Calculated properties

AlN, Y$_{\mathrm{Al}}$–Zr$_{\mathrm{Al}}$ complex, charge +1, atom: N with 2 Al at 1.87 to 1.88 Å, 1 Zr at 2.03 Å and 1 Y at 2.19 Å, 2.0 Å from the defect; r²SCAN ΔSCF (remark: such values missed their lab check); N 1s XPS chemical shift relative to the defect-free host 0.24 eV; initial-state contribution to the N 1s core-level shift relative to the perfect crystal 0.58 eV; screening contribution to the N 1s binding-energy shift with respect to the pristine crystal -0.34 eV
β-Si3N4 (P63/m), C on Si's site next to Ti on Si's site, charge -1, spin 1/2, about Cs symmetry; DD-PBE0 on HSE06 geometries; summed spin population Σρ(C) 0.01 electrons; summed spin population Σρ(N) 0.08 electrons; summed spin population Σρ(Si) 0.04 electrons; summed spin population Σρ(Ti) 0.87 electrons
gas-phase dissociative ionization e⁻ + Zr(tBu)(OMe)3 → Zr(OMe)3 + tBu⁺ + 2 e⁻; B2GP-PLYP-D3(BJ)//ωB97X-D3(BJ) (remark: not checked against measurements); 0 K thermochemical threshold energy 9.38 eV
4H-SiC, Be$_{\mathrm{Si}}$–Mg$_{\mathrm{Si}}$ complex, on the quasi-cubic site of Si and the quasi-cubic site of Si, net spin 0 μB at charge -2 and 1 μB at charge -3, in a metastable form at charge -3; HISS (remark: the spin is unsure; the pair isn't bound at some charges; this method missed its lab check); trap level E$_t$ − E$_v$ (3−/2−) 1.63 eV; trap depth E$_c$ − E$_t$ (3−/2−) 2.05 eV
α-Al$_2$O$_3$(0001), hydroxylated, 15.3 bridging OH groups/nm², reaction O-H* + FeCp2 → O-Fe(C5H5)* + CpH (first ligand exchange), 1.37 nm² cell; HSE06-D3(BJ)//r²SCAN+rVV10 (remark: not checked against measurements; its electronic state is in doubt); E$_{rxn}$ (separated products vs. separated reactants) 1.07 eV; energy change from the separated reactants to the separated products, at the energetically preferred site found 0.84 eV; energy of the adsorbed products relative to the separated reactants, before desorption 0.66 eV; desorption energy of the gaseous product 0.40 eV
H interstitial in amorphous Sn-Zn-O (Sn:Zn = 2:1), charge -1, as a hydroxyl whose O is bonded to Zn at 2.05 Å, Zn at 2.10 Å, Sn at 2.14 Å, with the next O 2.07 Å from H; r²SCAN (remark: a learned potential made the glass; this method's wavenumbers just missed their lab check); harmonic O–H bond-stretching wavenumber 3636 1/cm; d(O–H) 0.970 Å; Bader charge of H 0.59 e
gaseous In(OH), name: hydroxoindium; G0W0@ωB97X-D3(BJ)//ωB97X-D3(BJ); ionization energy of occupied level 1, counted from the highest, degenerate levels grouped 9.1 eV
amorphous ternary oxide containing gallium and zinc in a mole ratio of 1 to 1, Ga atom (bonded to 5 O at 1.88 to 2.08 Å), defect-free, quenched sample 6; r²SCAN (remark: such values missed their lab check; a learned potential made the glass); ⁷¹Ga quadrupole coupling constant (C_Q) -12.9 MHz; EFG asymmetry parameter η 0.66
Ga$_3$AlP$_4$ (P$\bar{4}$3m), Cd$_{\mathrm{Al}}$, an ordered alloy, with the pure elements as reservoirs; r²SCAN with HSE06 band edges (remark: not checked against measurements); defect formation energy E^f for a mid-gap Fermi level 1.57 eV; energetically most favorable charge state, Fermi level halfway between VBM and CBM -1 e
the reaction [CH3][N]1[SiH]2[N]([CH3])[C]12[CH3]* → cyclo[C(CH3)(NCH3)N(CH3)SiH]* on Ni(111); harmonic transition-state theory on optB88-vdW//rev-vdW-DF2 (remark: the same calculation in rev-vdW-DF2 missed its lab check on barriers; it probably has a faster way to split; only an estimate, as no saddle converged); 200 °C forward rate constant, log10(k/s⁻¹) -0.2; 300 °C forward rate constant, log10(k/s⁻¹) 1.7; 400 °C forward rate constant, log10(k/s⁻¹) 3.1; log10 of the reverse rate constant in s⁻¹ at 300 °C 13.1; log10 of the reactive sticking coefficient at 300 °C 0.0
h-BN (P63/mmc), N on B's site next to N on B's site, at the measured lattice, charge -1, spin 1/2, about C1 symmetry, nucleus: N with 3 N at 1.40 to 1.46 Å, part of the defect, 2.74 Å from the atom with the most spin; r²SCAN on HSE06 geometries (remark: a lower, rearranged state exists; in a test radical the isotropic part was over 25% off the all-electron value); ¹⁴N isotropic hyperfine coupling constant 12.5 MHz; ¹⁴N anisotropic hyperfine constant b (A∥ = a + 2b) 0.51 MHz
regular Zr-O bond near the interface of orthorhombic Hf$_{0.5}$Zr$_{0.5}$O$_2$(100) on amorphous SiO$_2$, 0.6 Å into the orthorhombic Hf0.5Zr0.5O2 from interface 1, total charge 0, reaction: Zr-O + H2O → Zr-OH + H-O; r²SCAN+rVV10 (remark: one path at one site in one model; not checked against measurements); initial-state energy relative to the isolated neutral site and gas-phase H$_2$O -0.31 eV; FS energy referenced to the separated reactants, neutral site and gas-phase H$_2$O -0.66 eV
near-interface Mg_Ga plus H in an a-SiO$_2$/a-InGaZnO$_4$ stack, 2.7 Å into the amorphous InGaZnO4 from interface 1; HSE (remark: one site in one model; a metastable level; the glass itself may hold the carrier; this method missed its lab check); +1/0 trap level above the valence band edge of amorphous InGaZnO$_4$ 0.43 eV
reaction SiH3N(CH3)2* → N(CH3)2* + SiH3* on Ru/Si-terminated CsCl-type RuSi(110) precovered with 12.3 F per nm², 0.97 nm² cell; harmonic transition-state theory on RPBE//rev-vdW-DF2 (remark: the layer has a lower arrangement that the search missed; the surface itself rearranges; counts from the reactant's rearranged layer; the top may be too high, as its layer is in a higher form than the reactant's; may include a further rebuilding of the surface; only an estimate, as no saddle converged; may be too fast, as any rise to the separated fragments isn't counted); log10(reaction probability per collision from the gas) at 300 °C, site blocking by the layer ignored -66.5
MgZnO2 (Pmc21), Pb on Zn's site, an ordered alloy; r²SCAN with HSE06 band edges; zero-phonon line for hole capture in charge state 0 2.06 eV; Franck–Condon relaxation energy on hole trapping by the 0 charge state 0.70 eV; average phonon energy ⟨ħω⟩ for hole trapping at a defect of charge 0 53 meV; lower bound on the Huang–Rhys factor S for hole capture in charge state 0 13.2; classical barrier for nonradiative hole capture in charge state 0 0.65 eV; emission FWHM at room temperature for hole capture in charge state 0 0.52 eV
breakdown of CC(O)CHC(O)O already adsorbed on platinum (111) into OC(O)CHCO* and adsorbed C; rev-vdW-DF2 (remark: this method missed its lab check); reaction barrier measured from the adsorbed reactant 0.64 eV
ordered Ga$_{0.125}$Al$_{0.875}$N (Cm), Bi substituting for Al, an ordered alloy, on the 4b site with 4 N neighbours at a mean 1.89 Å; DD-RSH-CAM; zero-phonon line for hole capture in charge state 0 3.25 eV; Franck–Condon relaxation energy on hole trapping by the 0 charge state 0.72 eV; average phonon energy ⟨ħω⟩ for hole trapping at a defect of charge 0 69 meV; lower bound on the Huang–Rhys factor S for hole capture in charge state 0 10.5; classical barrier for nonradiative hole capture in charge state 0 2.22 eV; peak emission energy E$_{em}$ for hole capture at charge 0 (if radiative) 2.53 eV
rearranged form of amorphous SiO2 with OH, recoil ejection of Si from the surface, kick along the outward normal to the Si atom and not to its ligands, which has 4 Si-O bonds to the surface or its ligands and lies 2.57 Å below the highest atom, 1.45 nm² cell at 0 K; r²SCAN molecular dynamics (remark: not checked against measurements; a learned potential made the glass); estimated outward translational kinetic energy of emitted Si(OH) far from the surface, given a recoil of 29.8 eV 3.68 eV
H at an interstitial site in low-density amorphous InGaZnO$_4$, ρ = 4.75 g cm⁻³, 168-atom sample no. 6; HSE06 + transition-state theory with r²SCAN prefactors (remark: a learned potential made the glass; the activation energy is too high, to judge by measurements); common logarithm of the defect's effective diffusion coefficient in cm² s⁻¹, 100 °C, E$_F$ = E$_C$, trapping at charge -1 included -20.1; common logarithm of the defect's effective diffusion coefficient in cm² s⁻¹, 200 °C, E$_F$ = E$_C$, trapping at charge -1 included -16.3; common logarithm of the defect's effective diffusion coefficient in cm² s⁻¹, 300 °C, E$_F$ = E$_C$, trapping at charge -1 included -13.7
a free-standing (-111) film of 6 cation layers cut from monoclinic (P21/c) HfO2, bare, doped with 2 N for O and 1 O vacancy per 44 Å² cell, dopants in the second cation layer; r²SCAN+rVV10 (remark: this method missed its lab check; includes a move of the O vacancy to the surface); energy of segregation from the center of the slab (negative if exothermic) -0.488 eV per N
wurtzite AlN with Mg on 8.33% of the cation sites and Hf on 8.33% of the cation sites, (0001) film at -3% biaxial strain, one quasi-random Al40Mg4Hf4N48 cell, uniform polarization reversal through the layered hexagonal structure; DFT-LDA (remark: the same calculation in r2SCAN+rVV10 missed its lab check; real films switch at far lower fields); intrinsic switching field from the maximum slope of the energy path, forward 42.7 MV/cm; ideal coercive field from the steepest point of the switching energy profile, backward 42.0 MV/cm
the transition state of the gas-phase ligand exchange Ti(CH3)2Cp2 + AlCl3 → Ti(CH3)Cp2Cl + Al(CH3)Cl2, singlet path; ωB97X-D3(BJ); length of the forming Al–C bond 1.96 Å; Al–C Mayer bond order (forming bond) 0.94
WC (P$\bar{6}$m2), Au diffusion by exchange with a vacancy, on W's site, paired with a vacancy of W; r²SCAN; net Bader charge of the Au atom in the transition state -0.03 e; local magnetic moment on Au in the transition state 0 μ_B; transition-state relaxation volume 2.2 Å^3; minimum Au-C distance at the transition state 2.11 Å; minimum Au-W distance at the transition state 2.54 Å
aqueous-phase hydrolysis of the B–N linkage in the cluster B(NH$_2$)(OH)-NHB(NH$_2$)$_2$ modelling boron nitride, 3 further explicit waters, in pure water, associative path; ωB97M-V/SMD//B3LYP-D4 (remark: this method missed its lab check); ΔE$_{elec}$ of the reactant complex vs. separated reactants -43.2 kJ mol⁻¹; electronic energy of the first transition state (B-O bond formation) relative to the separated reactants 21.2 kJ mol⁻¹; ΔE$_{elec}$ of the first intermediate (adduct) vs. separated reactants 18.4 kJ mol⁻¹; E$_{el}$(TS2, 3 H transfers) − E$_{el}$(separated reactants) 33.8 kJ mol⁻¹; E$_{elec}$ rel. to isolated reactants (2nd intermediate, adduct) -53.3 kJ mol⁻¹; electronic energy of TS3 (H transfer) relative to the separated reactants -11.5 kJ mol⁻¹